Computed values

Ba4VN4 (P-1); r2SCAN+rVV10; bulk elastic modulus 36 GPa